Computed values

DFT-r2SCAN run on InGa₃NAs₃ [Pm, no. 6], +2% biaxial strain in the (010) plane finished: minimum optical phonon frequency ω_min at the Γ point (imaginary modes negative) = 61.07 1/cm
DFT-r2SCAN run on Rb₂SnZn₂Te₄ [C2/m, no. 12] finished: minimum optical phonon frequency ω_min at the Γ point (imaginary modes negative) = 41.12 1/cm
r²SCAN+D3(BJ) run on Hf₂PtSe₆ [P-3m1, no. 164] finished: minimum optical phonon frequency ω_min at the Γ point (imaginary modes negative) = 18.88 1/cm
DFT-r2SCAN run on Zr₄CN [Cmmm, no. 65], +2% biaxial strain in the (010) plane finished: minimum optical phonon frequency ω_min at the Γ point (imaginary modes negative) = 72.43 1/cm
DFT-r2SCAN run on TiTaPd₂Si₂ [Amm2, no. 38] finished: minimum optical phonon frequency ω_min at the Γ point (imaginary modes negative) = 92.05 1/cm
DFT-PBEsol run on BAl3Sb4 [R3m], at 1 GPa finished: minimum optical phonon frequency ω_min at the Γ point (imaginary modes negative) = 37.58 1/cm
DFT-HSE06 run on PbB2SiO6 [R-3] finished: minimum optical phonon frequency ω_min at the Γ point (imaginary modes negative) = 90.62 1/cm
rVV10 run on TiZrSSe₃ [P3m1, no. 156] finished: minimum optical phonon frequency ω_min at the Γ point (imaginary modes negative) = 18.77 1/cm
DFT-HSE06 run on alpha-TiPt, +2.25% shear strain between [100] and [010] finished: minimum optical phonon frequency ω_min at the Γ point (imaginary modes negative) = 74.82 1/cm
DFT-PBEsol run on Bi₂O₂Se [I4/mmm, no. 139] finished: minimum optical phonon frequency ω_min at the Γ point (imaginary modes negative) = 55.55 1/cm
vdW-DF3-opt1 run on ZrTe [P4/nmm, no. 129], -1.2% biaxial strain in the (001) plane finished: minimum optical phonon frequency ω_min at the Γ point (imaginary modes negative) = 71.06 1/cm
HISS run on NiPd₃In₂ [P-3m1, no. 164] finished: minimum optical phonon frequency ω_min at the Γ point (imaginary modes negative) = 67.88 1/cm
PET-MAD-S 1.6 (machine-learned potential) run on AgTeF₆ [Fm-3m, no. 225], +1.6% biaxial strain in the (111) plane finished: minimum optical phonon frequency ω_min at the Γ point (imaginary modes negative) = 33.07 1/cm
DFT-PBEsol run on Nb₃Ni₂ [I4/mmm, no. 139] finished: minimum optical phonon frequency ω_min at the Γ point (imaginary modes negative) = 98.14 1/cm
HSEsol run on Hf2Ti2C [P-3m1] finished: minimum optical phonon frequency ω_min at the Γ point (imaginary modes negative) = 89.07 1/cm
vdW-DF2 run on CuNb₂Sb₃ [P-4m2, no. 115], +1.5% uniaxial strain along [001] finished: minimum optical phonon frequency ω_min at the Γ point (imaginary modes negative) = 75.30 1/cm